First-principles data

Crystal  Space group  System  Theory  Work function [eV]
MnNi6Al  P4/mmm  (113) surface  r²SCAN  4.57
PtRhMn6(113)  No. 123  -  r²SCAN  4.38
ZrHfC(31-1)  No. 12  -  r²SCAN  3.62
RuCa2O4(010)  No. 14  -  r²SCAN  4.06
W7Ti(111)  No. 123  -  r²SCAN  4.15
La2AgAuCd  Cmmm  (131) surface  r²SCAN  3.06
CoFeB(103)  No. 69  -  r²SCAN  4.73
Co3Mn2Si(010)  No. 65  -  r²SCAN  4.72